Calculated properties

Calculations on the (11-20) surface of Y3Mg3IrPdCu (P-6) (ending in Mg over Y) with r²SCAN yield an E_vac − EF of 3.12 eV.
Calculations on the charge-ordered BaYCo2O5 (012) surface (terminated by half a plane of O, with 2 O, 2 O, Co, Ba2Y2Co2, Co, 2 O, 2 O, 2 O and 2 O beneath) with r²SCAN yield an outward relaxation of surface O atoms relative to the slab center of -0.15 Å.
Calculations on the vacancy-ordered double perovskite cesium tellurium bromide (110) surface (terminated by half a plane of Br, with Cs2TeBr2 beneath, from the bulk band edges) with HSE yield a VBM depth below vacuum of 6.71 eV.
Calculations on a complex of a nitrogen interstitial and sulfur substituting for oxygen (N_i–S_O) in baddeleyite-type hafnium oxide with r²SCAN (remark: S_O–N_i(+1) can rearrange into a lower defect; S_O–N_i(-1) can rearrange into a lower defect; S_O–N_i can rearrange into a lower defect; a level of S_O–N_i may be missing) yield a (1+/1−) level relative to the valence band maximum of 2.33 eV.
Calculations on S/V site exchange in VS (vanadium monosulfide) (Cmcm, no. 63) (charge: 0) with r²SCAN (remark: ends as another defect, in which an exchanged atom lies far from the site that it was given) yield a close anti-site pair energy of 9.19 eV.
With r2SCAN with HSE06 band edges, we obtain for an oxygen vacancy defect (VO) in Ba3Sr4O7 (Immm, no. 71) (Wyckoff 4j, (x, y, z) = (0.5, 0, 0.07), defect E_f minimized over growth conditions) (remark: further charges may be stable) a defect formation energy at mid-gap of -1.00 eV.
Calculations on nitrogen substituting for oxygen (NO) in Na4MgTeO6 (C2, no. 5) (4c (0.2, 0.65, 0.71)) with r2SCAN with HSE06 band edges yield a free-to-bound emission linewidth at 300 K (hole capture in charge state -1) of 0.68 eV.
Calculations on niobium substituting for hafnium (NbHf) in HfSnSi2O7 (C2, no. 5) with r2SCAN with HSE06 band edges yield a (2−/3−) level relative to the valence band maximum of 3.43 eV and a (2−/3−) level's depth below the conduction band minimum of 0.73 eV.